First-principles data

Task: estimate the DFT (PBEsol) result for Sr on the K site ($\mathrm{Sr_{K}}$) in KHgC$_{2}$N$_{2}$I (Cmcm, no. 63) (substitution level 1/6) (remark: doubtful).
Answer: substitution energy -0.6 eV

Task: estimate the r2SCAN meta-GGA result for Sc$_{3}$RuGa$_{2}$AlZn$_{2}$ (Amm2, no. 38).
Answer: crystal density 5.654 g/cm³, avg. NN distance r$_{NN}$ 2.587 Å, a-axis length 4.204 Å, lattice parameter b 11.34 Å, cell parameter along the c axis 6.569 Å and average distance from Al to its 6 nearest neighbors 2.602 Å